DFT results

According to r2SCAN-D4//ωB97X-D3(BJ), the gas-phase dissociative ionization e⁻ + Mo(NtBu)Me → MoMe + NtBu⁺ (rearranged) + 2 e⁻ (remark: not checked against measurements) has a thermochemical threshold at 0 K of 9.95 eV.
At the CCSD(T)//ωB97X-D3(BJ) level, the appearance of Co⁺ from gas-phase CoS under electron impact (co-products: S + 2 e⁻) (remark: not checked against measurements; a large triples correction) shows a thermochemical threshold at 0 K of 11.22 eV.
At the CCSD(T)//ωB97X-D3(BJ) level, electron-impact cracking of MgH(OH) gas to MgH⁺ + OH + 2e⁻ (remark: not checked against measurements) shows a thermochemical threshold at 0 K of 11.74 eV.
According to B2GP-PLYP-D3(BJ)//ωB97X-D3(BJ), the gas-phase dissociative electron attachment e⁻ + BH2(OEt) → BH2⁻ + OEt (remark: not checked against measurements; a ground state's spin is unsure; a structure keeps a stray imaginary mode) has a thermochemical threshold at 0 K of 5.81 eV.
At the PBE0-D3(BJ)//ωB97X-D3(BJ) level, the gas-phase dissociative ionization e⁻ + Mg(NH2)(OiPr) → Mg(NH2)⁺ + OiPr + 2 e⁻ (remark: not checked against measurements) shows a thermochemical threshold at 0 K of 11.09 eV.
At the CCSD(T)//ωB97X-D3(BJ) level, the gas-phase dissociative electron attachment e⁻ + SCl3 → SCl2 + Cl⁻ (remark: not checked against measurements) shows a thermochemical threshold at 0 K of -2.92 eV.
At the ωB97M-V//ωB97X-D3(BJ) level, the gas-phase DEA pathway of TaCl₄(OCH₂CF₃) with TaCl₄⁻ as the ionic fragment and OCH₂CF₃ as the neutral fragment (remark: not checked against measurements; a ground state's spin is unsure) shows a thermochemical threshold at 0 K of 2.00 eV.
According to B2GP-PLYP-D3(BJ)//ωB97X-D3(BJ), the gas-phase dissociative ionization e⁻ + HMe-amd → CH3NHC(CH3)NCH2 + H⁺ + 2 e⁻ (parent molecule: N,N'-dimethylacetamidine) (remark: this method's mean absolute error is over its lab check's limit) has a thermochemical threshold at 0 K of 17.20 eV.